DFT results

compound & case & method & result \\
\hline
the gas-phase protolysis MoF5 + HN(CH3)2 → Mo(N(CH3)2)F4 + HF & - & ωB97X-D3(BJ) & length of the first reactant's molybdenum–fluorine bond undergoing reaction 1.81 Å; Mo–F Mayer bond order in the first reactant (reacting bond) 0.96; net charge on the Mo atom in reactant 1 by Hirshfeld partitioning 1.08 e; internuclear distance of the reacting H–N bond in the second reactant 1.01 Å; Mayer's bond order for the reacting hydrogen-nitrogen bond in the second-listed reactant 0.98 \\
saddle point for the gas-phase MoF5 + H2O2 → Mo(OOH)F4 + HF protonolysis reaction & doublet path & ωB97X-D3(BJ) & bond-breaking Mo···F distance 2.14 Å; Mo–F Mayer BO (bond being broken) 0.46; bond-breaking H···O distance 1.26 Å; H–O Mayer BO (bond being broken) 0.40; r(Mo–O) for the bond being formed 2.01 Å; Mayer's bond order for the nascent molybdenum-oxygen bond 0.80 \\